Simulation summary

At the DFT-HSE06 level, a thin film exposing the (100) face of WRh$_{2}$Cu (t$_{film}$ ≈ 8 Å, surface ∥ parent {110}_tet, Co replacing the outermost Cu) shows a density of states N(E) averaged over approximately E$_{F}$ ± 0.2 eV of 0.372 states/eV per atom, a spin polarisation near the Fermi level of 3.99 % and a largest single-site spin moment (m$_{max}$) of 2.474 Bohr magnetons.
At the DFT-HSE06 level, a (11$\bar{2}$0)-oriented SrNiAl$_{2}$ surface (space group No. 160) (film 6.3 angstroms in thickness) shows a density of states N(E) averaged over approximately E$_{F}$ ± 0.2 eV of 0.574 states/eV per atom.
At the DFT-PBEsol level, a (010)-oriented Ti$_{3}$Mo$_{2}$Pt surface (space group No. 65) (film 13.2 angstroms in thickness) shows a density of states N(E) averaged over approximately E$_{F}$ ± 0.2 eV of 1.062 states/eV per atom.
At the DFT-PBEsol level, a (110)-oriented Nb$_{4}$VRu surface (space group No. 123) (film 11.2 angstroms in thickness) (remark: doubtful) shows a density of states N(E) averaged over approximately E$_{F}$ ± 0.2 eV of 1.031 states/eV per atom.
At the HISS level, a (11$\bar{2}$0)-oriented LaZrNi$_{2}$Ge$_{2}$ surface (space group No. 164) (film 8.3 angstroms in thickness) shows a density of states N(E) averaged over approximately E$_{F}$ ± 0.2 eV of 0.252 states/eV per atom.
At the DFT-PBEsol level, a (001)-oriented VPd surface (space group No. 129) (film 5.9 angstroms in thickness) (remark: doubtful) shows a density of states N(E) averaged over approximately E$_{F}$ ± 0.2 eV of 1.413 states/eV per atom.
According to DFT-HSE06, Mg$_{4}$Ag$_{5}$Bi (space group No. 123) has a density of states N(E) averaged over approximately E$_{F}$ ± 0.2 eV of 0.302 states/eV per atom.
According to DFT-HSE06, a (010)-oriented ZrTi$_{2}$Nb$_{6}$ surface (space group No. 12) (film 4.6 angstroms in thickness) (remark: doubtful) has a density of states N(E) averaged over approximately E$_{F}$ ± 0.2 eV of 0.948 states/eV per atom.
At the DFT (LDA) level, a (110)-oriented Hf$_{5}$CN$_{4}$ surface (space group No. 12) (film 12.1 angstroms in thickness) shows a density of states N(E) averaged over approximately E$_{F}$ ± 0.2 eV of 0.296 states/eV per atom.
At the DFT-PBEsol level, a (100)-oriented NbNi$_{8}$ surface (space group No. 139) (film 11.2 angstroms in thickness) shows a density of states N(E) averaged over approximately E$_{F}$ ± 0.2 eV of 1.436 states/eV per atom, a spin polarisation near the Fermi level of -49.05 % and a largest single-site spin moment (m$_{max}$) of 0.613 Bohr magnetons.
According to PBEsol+D3(BJ), In$_{3}$Se$_{4}$ (space group No. 166) has a density of states N(E) averaged over approximately E$_{F}$ ± 0.2 eV of 0.168 states/eV per atom.
At the DFT-PBEsol level, a (10$\bar{1}$0)-oriented Fe$_{2}$CoNi$_{3}$ surface (space group No. 164) (film 8.5 angstroms in thickness) shows a density of states N(E) averaged over approximately E$_{F}$ ± 0.2 eV of 1.108 states/eV per atom, a spin polarisation near the Fermi level of -68.56 % and a largest single-site spin moment (m$_{max}$) of 2.858 Bohr magnetons.